First-principles data

CCSD(T)//ωB97X-D3(BJ) gives gas-phase negative ion formation via e⁻ + SbF2Cl → SbF2 + Cl⁻ (remark: not checked against measurements) a thermochemical onset at 0 K of 0.10 eV.
PBEsol on rescaled r2SCAN geometries gives an unsupported (110) film with a thickness of 1.82 nm, made of AlNi in Pm-3m (9-atomic-layer film with current flowing along [1-10] at 300 K) (remark: not checked against measurements) a width-normalised ballistic conductance for a chemical potential shift of -0.2 eV of 21.8 G₀/nm, a width-normalised ballistic conductance for a chemical potential shift of -0.1 eV of 21.5 G₀/nm, a width-normalised ballistic conductance for a chemical potential shift of +0.1 eV of 20.8 G₀/nm and a width-normalised ballistic conductance for a chemical potential shift of +0.2 eV of 21.8 G₀/nm.
scalar-relativistic LDA predicts that the rhodium–hafnium neutral-atom pair in isolation (collision treated classically, repulsive wall only, lowest state found, as a function of relative translational energy) (remark: not checked against measurements) has a cross section for momentum transfer at an energy of 100 eV of 4.60 Å², a cross section for momentum transfer at an energy of 300 eV of 3.16 Å², a cross section for momentum transfer at an energy of 1000 eV of 1.90 Å² and a cross section for momentum transfer at an energy of 3000 eV of 1.08 Å².
r2SCAN ΔSCF on r2SCAN+rVV10 geometries predicts that a surface Si atom (bonded to 3 O, and to Cl of the adsorbate; 3.3 Å below the adsorbate-free surface's top heavy atom) beside reacted MoOCl4 (split into Cl3MoO (on O) and Cl (on Si)) on amorphous SiO2 with a surface fluorine density of 4.1 nm⁻² (adsorbed at an areal density of 0.69/nm²) (remark: its lab check passed, but had no case like this; one small patch, and a learned potential made the glass; the surface is metastable, as it has a lower form; other products may be lower) has a Si 2p3/2 core ionization energy (relative to the vacuum level of the surface with no adsorbate, calibrated using one experimental peak) of 109.40 eV, a Si 2p3/2 relative binding energy (substrate line set to zero) of -0.11 eV, a Si 2p3/2 core-level shift excluding final-state screening, relative to the same line of the substrate of 0.18 eV and a Si 2p3/2 XPS shift due to final-state effects, measured from the substrate's own peak of -0.29 eV.
harmonic transition-state theory on RPBE//rev-vdW-DF2 predicts that the Si3H8* + Cl* reaction yielding SiH3SiH2SiH2* + HCl* on the Si-terminated (021) face of TiSi2 in the C49 structure (axis convention a < c < b) (remark: an adsorbate has partly split) has a 200 °C forward rate constant per site at unit coverages, log10(k/s⁻¹) of -2.8, a 300 °C forward rate constant per site at unit coverages, log10(k/s⁻¹) of 0.3 and a 400 °C forward rate constant per site at unit coverages, log10(k/s⁻¹) of 2.4.
ωB97X-D3(BJ) gives gaseous La(OMe)3 (name: trimethoxolanthanum) a zero-point energy correction of 3.322 eV.
PBEsol ΔSCF on r2SCAN geometries predicts that N_O–H_i in monoclinic HfO2 (charge +2, on the O site with 3 Hf at 2.04 to 2.14 Å, atom: O with 1 N at 1.49 Å and 3 Hf at 2.21 to 2.26 Å, 1.5 Å from the defect) (remark: such values missed their lab check) has a ΔE_B(O 1s) relative to the same site in the perfect lattice of 2.85 eV and an O 1s core-level binding energy shift relative to the average over O sites in the perfect crystal of 2.61 eV.
r2SCAN+rVV10 predicts that the reaction Hf* + 4 F* + Hacac(g) → Hf vacancy + HfF3(acac)(g) + HF(g) at a top Hf atom (originally bonded to 6 F) on non-crystalline HfF4 (in-plane supercell area: 1.39 nm2) (remark: this method missed its lab check on which materials etch; one site of one small amorphous model) has an overall reaction energy, normalized per atom removed of 2.70 eV.
r2SCAN-D4//ωB97X-D3(BJ) gives the formation of the CFBr⁺/F⁻ ion pair in electron collisions with free CF2Br molecules (remark: not checked against measurements) a thermochemical onset at 0 K of 10.57 eV.
r2SCAN + T-matrix and Boltzmann transport predicts that the Si_Al defect in zinc-blende AlP in F-43m (charge state +1, free-carrier scattering neglected, defect concentration 1 × 10²⁰ cm⁻³) (remark: this method missed its lab check on dopants that give free carriers; the defect's scattering is probably a little low) has a κ_ph at T = 200 K of 148 W/(m K), a κ_ph at T = 400 K of 64.2 W/(m K) and a κ_ph at T = 600 K of 40.5 W/(m K).
PBEsol on r2SCAN+rVV10 geometries gives an m-ZrO2 (110) slab in vacuum (P21/c, 8 cation layers) (with 1 adsorbed NH3 per face in a 39 Å² surface unit cell) (remark: not checked against measurements; sensitive to the arrangement of H) a magnitude of the vacuum-level offset between the two faces of 0.00 eV.
transition-state theory with Eckart tunneling on PW6B95-D3(BJ)//ωB97X-D3(BJ) gives the formation of PtH2(PF3)3 from Pt(PF3)3 and H2 by gas-phase oxidative addition (remark: the same calculation in ωB97M-V missed its lab check on rates; part of the path wasn't followed, so the barrier may be higher; may be far slower at low pressure) a common logarithm of the high-pressure limiting rate coefficient in cm³ molecule⁻¹ s⁻¹ at 100 °C of -17.0, a common logarithm of the high-pressure limiting rate coefficient in cm³ molecule⁻¹ s⁻¹ at 200 °C of -15.8, a common logarithm of the high-pressure limiting rate coefficient in cm³ molecule⁻¹ s⁻¹ at 300 °C of -15.0 and a common logarithm of the high-pressure limiting rate coefficient in cm³ molecule⁻¹ s⁻¹ at 400 °C of -14.4.
r2SCAN+rVV10 gives wurtzite AlN co-doped with Ga (16.7% of cation sites) and La (16.7% of cation sites) (zero stress, one Al32Ga8La8N48 special quasirandom structure (SQS)) a mean Bader charge on Al atoms of 2.48 e, a mean Bader charge on Ga atoms of 1.61 e, a mean Bader charge on La atoms of 1.81 e and a mean Bader charge on N atoms of -2.23 e.
scalar-relativistic PBE0 predicts that the lithium–cesium neutral-atom pair in isolation (ΔE = E_pair − ΣE_atom, lowest electronic state identified) (remark: not checked against measurements) has an energy relative to the separated atoms at R = 0.1 Å of 10931.6 eV, an energy relative to the separated atoms at R = 0.125 Å of 7568.3 eV, an energy relative to the separated atoms at R = 0.15 Å of 5540.8 eV, an energy relative to the separated atoms at R = 0.2 Å of 3282.3 eV, an energy relative to the separated atoms at R = 0.25 Å of 2078.7 eV and an energy relative to the separated atoms at R = 0.3 Å of 1381.5 eV.
HSE06 gives tetragonal (P42/nmc) ZrO2 with Ga on 12.5% of the cation sites and F on 6.25% of the anion sites (stress-free, one quasi-random Zr28Ga4O60F4 cell) (remark: not checked against measurements; the tetragonal cell is distorted, and is tetragonal only on average) a mean electronic dielectric constant of 4.46.
r2SCAN+rVV10 predicts that an intact Si–O bond close to the interface between amorphous SiO2 and the amorphous InGaZnO4 beneath it (model 2) (2.1 Å into the amorphous SiO2 from interface 1, total charge 0, reaction: Si-O + HCl → Si-Cl + H-O) (remark: one path at one site in one model; may include a change elsewhere in the stack; not checked against measurements) has a forward barrier height of 1.54 eV, an activation energy of the reverse reaction of 0.25 eV and a reaction energy (negative = exothermic) of 1.30 eV.
r²SCAN gives a Zn atom (bonded to 3 O; to 4 O without the defect; 2.76 Å from the defect) at interstitial H (charge -1; as a hydroxyl; nearest metals Zn at 2.5 Å, Zn at 2.5 Å, In at 2.5 Å, Zn at 2.6 Å and Zn at 2.8 Å) in amorphous InZnO_x (In/Zn = 1/2) (remark: not checked against measurements; a learned potential made the glass; metals trap two of the electrons, and in HSE06 such forms are almost never as stable as charge +1; without the cell's charged background, about 0.2 eV higher per unit of positive charge; with the core hole its sign may differ) an initial-state Zn 1s core-level binding energy shift relative to the Zn average in the defect-free film of 0.63 eV and a defect-induced initial-state shift in the Zn 1s binding energy of the same atom of 0.84 eV.
r²SCAN gives a Ga atom (bonded to 4 O at 1.81 to 1.94 Å) (the lower in coupling of 2 such) in InGaZnO4 in a low-density amorphous state at 4.75 g/cm³ (pristine structure from quench run 1) (remark: such values missed their lab check; a learned potential made the glass; the sign means little, as η is near 1) a C_Q (e²qQ/h) of ⁷¹Ga of -21.7 MHz and a η (EFG) of 0.96.
r2SCAN+rVV10 on rescaled rev-vdW-DF2 geometries predicts that atomic Cl on the stepped Ir(211) surface (Cl at its most stable site, 1.4 atoms/nm²) (remark: the same calculation in rev-vdW-DF2 missed its lab check on pure metals) has an adsorption energy (Cl taken from gaseous HCl minus ½ H2, negative if exothermic) of -1.83 eV.
vdW-DF2 gives AlMe2Cl adsorbed on bare W(110) (coverage 0.88 per nm², reacted: split into AlC2H6 (on W) and Cl (on W), 1 Al-Cl bond opened) (remark: the same calculation in r2SCAN+rVV10 missed its lab check; counts from the monomer, though the vapour can be largely dimers; other products may be lower) an E_ads for reactive adsorption from the gas phase (negative if exothermic) of -1.29 eV.
LAK on r2SCAN geometries predicts that an O atom (bonded to 2 In, 1 Ga and 1 Zn; 3.62 Å from the defect) at an O vacancy (charge 0; the missing O was bonded to 3 Ga; nearest metals Ga at 1.5 Å, Ga at 1.7 Å, Ga at 2.3 Å, Ga at 3.1 Å and Zn at 3.1 Å) in amorphous In-Ga-Zn oxide (In:Ga:Zn = 1:4:1) (remark: such values missed their lab check; a learned potential made the glass) has an oxygen-17 quadrupolar coupling C_Q of -3.04 MHz.
HSE06 (partly with r2SCAN force constants) + T-matrix and Boltzmann transport gives the Be_Ge defect in zinc-blende Ge0.5Si0.5 (ordered cell, defect charge -2, defect density 1e20 cm⁻³, scattering by free carriers not included) (remark: the same calculation in r2SCAN missed its lab check on dopants that give free carriers; from a small supercell, whose images affect the defect strongly; the real, disordered material conducts heat much less well) a κ_ph at T = 200 K of 116 W/(m K), a κ_ph at T = 400 K of 65.1 W/(m K) and a κ_ph at T = 600 K of 46.5 W/(m K).
HSE06 ΔSCF on r2SCAN+rVV10 geometries gives a C atom (in C6H18HfN3; bonded to 3 H and N; one of 2 alike) of the adsorbed product of the step N-Hf(NEtMe)3* + NH3 → N-Hf(NH2)(NEtMe)2* + HNEtMe (earlier: Hf(NEtMe)4 binds at N-H and loses NEtMe as HNEtMe) on β-Si3N4(0001) termination carrying 6.0 NH2 + 6.0 NH per nm² (adsorbed at an areal density of 0.67/nm²) (remark: not checked against measurements; the product may have lower forms) a C 1s BE shift with respect to C attached to 3 H and one N in gas-phase tetrakis(ethylmethylamino)hafnium of -1.57 eV.
harmonic transition-state theory on RPBE//rev-vdW-DF2 gives the reaction CHCHCHCCHCH* → CHCHCCH* + C2H2* on Ru(10-11) a log10 of the rate constant of the forward reaction in s⁻¹ at 200 °C of 6.8, a log10 of the rate constant of the forward reaction in s⁻¹ at 300 °C of 7.9, a log10 of the rate constant of the forward reaction in s⁻¹ at 400 °C of 8.7 and a log10 of the reverse reaction rate per site in s⁻¹ at unit coverages and 300 °C of 4.2.
r²SCAN predicts that Co migration by the vacancy mechanism in TiTaN2 in I41/amd (an ordered alloy, on N's site, paired with a vacancy of N) has a net Bader charge of the Co atom in the transition state of -1.17 e, a local magnetic moment on Co in the transition state of 0.0 μ_B, a relaxation volume at the saddle point of 12.2 Å3, a d_min(Co-N) at the TS of 1.83 Å, a d_min(Co-Ti) at the TS of 2.19 Å and a d_min(Co-Ta) at the TS of 2.26 Å.
DD-PBE0 predicts that self-trapped holes (a peroxide at charge +2) in amorphous In-Zn oxide (In:Zn = 1:3) (on atoms within a few Å of an O site at the top of the valence band, originally bonded to Zn at 1.91 Å, Zn at 1.93 Å, Zn at 1.97 Å, Zn at 2.18 Å) (remark: a learned potential made the glass; not checked against measurements, and a related check on crystals missed; a single hole may be bound too weakly; one site in one model) has a correlation energy U including structural relaxation of -0.80 eV.
r2SCAN+rVV10 predicts that the reaction HfCl3* → HfCl2* + Cl* (further dissociation; following HfCl4 → HfCl3* + Cl*; the grafted Hf is bonded to two Si of the surface) on bare Si(100), with buckled dimers (p(2×2)) (1.18 nm² cell) has a product-state bond length of the newly formed Cl–Si bond of 2.09 Å.
PBE0-D3(BJ)//ωB97X-D3(BJ) gives the gas-phase dissociative ionization e⁻ + GaH2(OtBu) → GaH(OtBu) + H⁺ + 2 e⁻ (remark: not checked against measurements) a thermochemical onset at 0 K of 16.82 eV.
HSE06-D3//r2SCAN+rVV10 predicts that W(NtBu)2(NMe2)2 adsorbed on bare α-Al2O3(0001) (associative (non-dissociative) adsorption at 0.73 nm⁻²) (remark: not checked against measurements) has an adsorption energy E_ads (negative = exothermic) of -4.11 eV.
optB88-vdW//r2SCAN+rVV10 gives the reaction MoCp2H2 → C10H11Mo* + H* (by C-H scission, with the H going to the surface's N; MoCp2H2 = bis(cyclopentadienyl)dihydridomolybdenum) on bare TiN(100) slab (1.16 nm² periodic slab model) (remark: not checked against measurements) a reaction energy from the separated reactants to the adsorbed products of -0.93 eV.
r²SCAN gives the Σ9 (221)[1-10] symmetric tilt boundary in fcc Au a radius of the largest interstitial hole, to the nearest nucleus of 2.25 Å.
HSE06 predicts that L21 AlNbNi2 (remark: not checked against measurements; the lattice has imaginary phonons at 295 K in one or more functionals) has a ballistic conductance per unit area across the (001) plane of 0.515 ×10¹⁵ S/m², a ballistic conductance per unit area across the (110) plane of 0.546 ×10¹⁵ S/m², a ballistic conductance per unit area across the (111) plane of 0.569 ×10¹⁵ S/m² and an average Sharvin conductance per unit area over all plane orientations of 0.547 ×10¹⁵ S/m².